Computed values

| crystal | symmetry | system | functional | remark | result |
|---|---|---|---|---|---|
| monoclinic BiSbTe3 | P2/m | Ag_i, atomically ordered alloy, each species in equilibrium with its pure elemental phase | HSE06 | an unsure finite-size correction; a lower state may be missing; not checked against measurements | formation energy with Fermi level in mid gap 0.32 eV; most stable charge with Fermi level in mid gap 1 e; formation energy with Fermi level at valence band top (charge +1) 0.00 eV |
| a-Y2O3 | - | one Ar atom | transition-state theory on rev-vdW-DF2 on r²SCAN+rVV10 geometries | not checked against measurements; a learned potential made the glass; uncertain by an order of magnitude or more; a real film may be far more permeable; in some cells a lower path may be missing, or the gas only turns or shifts at the saddle, or the barrier is only a lower bound for its path, or one of the path's saddles is unconfirmed, so the barrier may be too low, or what the saddle joins is unconfirmed, or the top is approximate, as no saddle converged | log10 of the permeability in mol/(m s Pa) (dilute gas, 25 °C, median over 5 cells) -80.5; log10 of the permeability in mol/(m s Pa) (dilute gas, 200 °C, median over 5 cells) -56.0; log10 of the permeability in mol/(m s Pa) (dilute gas, 400 °C, median over 5 cells) -43.6 |
| wurtzite GaN | P63mc | interstitial Pt, charge +1, spin 1/2, about C1 symmetry, nucleus: Ga with 4 N at 1.92 to 1.98 Å and 1 Pt at 2.65 Å, 2.65 Å from the atom with the most spin | HSE06 | - | net spin on the atom (in its Voronoi cell) -0.001 electrons; net s spin on the atom (in its PAW sphere) -0.001 electrons; net p spin on the atom (in its PAW sphere) -0.003 electrons; net d spin on the atom (in its PAW sphere) 0.002 electrons |
| clean GaAs (110) facet | - | reaction N (adatom) + As (top layer) → N (top layer) + As (adatom) (an adatom's exchange into the top layer), surface cell area 1.35 nm² | RPBE//r²SCAN+rVV10 | not checked against measurements | reverse barrier (largest rise from a minimum to a saddle) 1.41 eV |
| Al-doped rutile TiO2 with 2 Al replacing Ti and 1 O vacancy per 8 formula units | - | lowest arrangement found, (110) film strained 50% of the way to the lattice of SnO2, space group Cm | LDA | not checked against measurements; the film keeps a shear from its dopants' order | strain imposed on the film's plane through the basal lattice constant (positive if tensile) 2.45 %; strain imposed on the film's plane through lattice constant c (positive if tensile) 4.52 % |
| a-SiCN:H (21 at.% H, Si46N32C26H28) | - | one CH4 molecule, at one cell's bottleneck, in a ring of 9 Si, 4 C and 5 N atoms, centred 1.18 Å from the nearest atom of the undisturbed glass, closest contact H to H 1.65 Å | PBE0-D3(BJ) on r²SCAN+rVV10 geometries | not checked against measurements; the glass is a bond-switching model; for the intact gas, which may also react with the glass | barrier to permeation (highest point of the easiest path through the glass, relative to the free gas) 2.63 eV; barrier to diffusion (highest point of the easiest path through the glass, relative to the lowest site) 2.55 eV |
| an As vacancy near the interface of pseudomorphic Al0.25Ga0.75As on GaAs(001) | - | 3.5 Å into the GaAs from interface 1, at a site bonded to 4 Ga | HSE06 | one site in one model; a metastable level; the defect moves or rebonds away from this site; not converged with the cell's size; this method missed its lab check | vertical level above valence band of GaAs (charge -2 to -3) 0.99 eV; relaxation energy after the vertical transition (charge -2 to -3) 0.27 eV; vertical level above valence band of GaAs (charge -3 to -2) 0.57 eV; relaxation energy after the vertical transition (charge -3 to -2) 0.15 eV; mass-weighted displacement ΔQ between the charge states (-2/-3) 3.5 amu^½ Å |
| sp²-bonded amorphous phase of BN | - | reaction B-N + H2S → B-SH + H-N of one molecule with one B-N bond, one 1.48 Å bond screened for low saddle-point and product energies, nearest neighbours 3 N for the attacked B and 3 B for the leaving N, whose remaining bonds lie 102° and 143° from this one | rev-vdW-DF2 on r²SCAN+rVV10 geometries | not checked against measurements; the glass is a bond-switching model | energy of the molecule beside the bond before it reacts (relative to the free gas and the empty glass) -0.52 eV |
| amorphous In-Ga-O with In:Ga = 3:1 | - | O atom (bonded to 4 In; 3.35 Å from the defect) at an O vacancy holding two H (charge 0; as two H on metals; the missing O was bonded to 4 In; nearest metals In at 2.2 Å, In at 2.2 Å, In at 2.2 Å, In at 2.4 Å and In at 3.7 Å) | HSE06 on r²SCAN geometries | such values missed their lab check; a learned potential made the glass | quadrupole coupling C_Q of ¹⁷O -2.24 MHz |
| MoOCl4 adsorbed on Si-terminated Mo3Si(110) precovered with 5.2 I per nm² | - | 1.35 nm² surface supercell | optB88-vdW//rev-vdW-DF2 | the same calculation in rev-vdW-DF2 missed its lab check on clean surfaces; it binds differently on the clean surface | change in adsorption energy from the clean surface (positive if weaker) 1.03 eV |
| rutile titanium(IV) oxide | - | Mg_Ti-H_i associate, charge 0, spin 1/2, about C1 symmetry, nucleus: O with 3 Ti at 1.93 to 1.99 Å, 2.72 Å from the atom with the most spin | HSE06 | this charge is never the stable one | isotropic ¹⁷O hyperfine coupling a -7.97 MHz; axial ¹⁷O hyperfine coupling b (A∥ = a + 2b) -5.49 MHz; quadrupole coupling eQVzz/h of ¹⁷O 1.87 MHz; field-gradient asymmetry η 0.85; net spin on the atom (in its Voronoi cell) 0.030 electrons; net s spin on the atom (in its PAW sphere) 0.001 electrons |
| missing O atom near the interface of amorphous La2O3 with amorphous HfO2 | - | a-HfO2 side, 3.2 Å from interface 1, site with 4 Hf nearest neighbors, Fermi level at the valence band maximum of a-La2O3, O2 molecule reference | HISS | one site in one model; not checked against measurements | formation energy (charge +1) 2.58 eV; formation energy (charge 0) 6.46 eV |
| planar-constrained hexagonal h-AlN with 4.17% of the cations replaced by Li and 4.17% by Ta | - | zero external stress, random alloy modelled by one Al44Li2Ta2N48 SQS | r²SCAN+rVV10 | not checked against measurements | lattice constant a 3.307 Å; lattice constant c 4.166 Å |
| hydrogen-terminated Si(110) surface with one H atom bonded to each topmost Si | - | reaction Si-H* + AlMe3 → Si-AlMe2* + CH4 (ligand exchange on a hydrogen-ended surface), 1.25 nm² surface cell | rev-vdW-DF2//r²SCAN+rVV10 | not checked against measurements | activation barrier (from the adsorbed state) 1.05 eV; transition-state energy (relative to the separated reactants) 0.58 eV; reverse barrier (from the adsorbed products) 1.41 eV; overall barrier (largest rise from any state to a later one, desorption included) 1.05 eV |
| Ir(111), with a quarter layer of O in fcc hollows (2×2) | - | Cl atom (bonded to Ta; Cl-Ta 2.34 Å) of intact adsorbed TaCl5, coverage 0.98 per nm² | RPBE ΔSCF on r²SCAN+rVV10 geometries | not checked against measurements; at best metastable, as a reacted form is lower; a bond of the surface opens | core-level Cl 2p3/2 binding-energy shift (relative to Cl bonded to Ta in gaseous TaCl5, a mean over 5 such atoms, after adding the adsorbate-free surface's work function) -2.79 eV |
| amorphous Ga-Zn-O with Ga:Zn = 1:5 | - | Zn atom (bonded to 4 O; 3.71 Å from the defect) at an O vacancy (charge 0; the missing O was bonded to 2 Ga and 1 Zn; nearest metals Ga at 1.3 Å, Ga at 1.5 Å, Zn at 2.6 Å, Zn at 3.1 Å and Zn at 3.1 Å) | r²SCAN | such values missed their lab check; a learned potential made the glass | quadrupole coupling C_Q of ⁶⁷Zn 22.7 MHz; field-gradient asymmetry η 0.86 |
| an extra B atom in amorphous TiN | - | relaxed from the largest voids, mean over sites | PBEsol on r²SCAN geometries | the same calculation in r2SCAN missed its lab check; a learned potential made the glass; some hops don't start from their lowest state; an estimate, as the glass settled further at some sites; single hops understate the barrier to diffusion | solution energy at the easiest hop's saddle (against bulk B) 1.38 eV |
| W_Sn-doped Zn2SnO4 (P4122) at 25% site fraction, 3.1×10²¹ W/cm³ | - | periodic neutral impurities, r2SCAN lattice of the undoped host, spin-orbit coupling neglected | r²SCAN | the same calculation in HSE06 missed its lab check; dopant states pin the Fermi level, so the carrier count is an estimate | optical effective mass along c (undoped host with as many electrons in rigid bands) 0.320 m_e; optical effective mass perpendicular to c (undoped host with as many electrons in rigid bands) 0.314 m_e |
| reactant-side complex (gas-phase protolysis, GaF3 + CH3CH2OH → Ga(CH3CH2O)F2 + HF) | - | total electron spin 0 | ωB97X-D3(BJ) | - | Ga-F distance (bond that the reaction breaks) 1.76 Å; Ga-F Mayer bond order (bond that the reaction breaks) 0.97; H-O distance (bond that the reaction breaks) 0.97 Å; H-O Mayer bond order (bond that the reaction breaks) 0.94; Ga-O distance (bond that the reaction forms) 2.01 Å; Ga-O Mayer bond order (bond that the reaction forms) 0.47 |
| diffusion of the Cu vacancy along the coincidence interface of Al-terminated θ-CuAl2(001) with two sheets of graphene | - | 3:20 surface unit cell match, twist angle 15°, graphene strain 3.5% and -0.4% | rev-vdW-DF2 | the same calculation in r2SCAN missed its lab check; an idealized interface | segregation energy from the same defect in bulk CuAl2 (negative if bound) 0.13 eV |
| zinc blende gallium monoarsenide | F-43m | W_i, charge +2, spin 1, about C3v symmetry, nucleus: As with 4 Ga at 2.38 to 2.47 Å, 5.07 Å from the atom with the most spin, mean of 3 alike | HSE06 | the isotropic part lacks core polarization; in a test radical the isotropic part was over 25% off the all-electron value | principal ⁷⁵As hyperfine value (smallest in size) 13.3 MHz; principal ⁷⁵As hyperfine value (middle in size) 13.4 MHz; principal ⁷⁵As hyperfine value (largest in size) 23.7 MHz |
| lone rhodium adatom on monolayer MoTe2 | - | - | r²SCAN+rVV10 | - | distance to the nearest Te atom (at its lowest site) 2.49 Å; height above the clean surface's outermost atom (at its lowest site) 1.20 Å; Bader charge (at its lowest site) -0.24 e; magnitude of its Hirshfeld spin moment (at its lowest site) 0.53 μB |
| the reaction SiHCl3* → SiCl3* + H* on Si-terminated NbSi2(10-12) precovered with 5.2 I per nm² | - | 1.53 nm² cell | rev-vdW-DF2 | this method missed its lab check on clean surfaces' barriers; the surface itself rearranges | activation barrier from the adsorbed reactant 0.89 eV |
| amorphous In-Zn-O with In:Zn = 5:1 | - | O atom (bonded to 4 In at 2.14 to 2.31 Å), sample 7, generated by quenching, no defect introduced | r²SCAN | such values missed their lab check; a learned potential made the glass | quadrupole coupling C_Q of ¹⁷O 1.97 MHz; field-gradient asymmetry η 0.48 |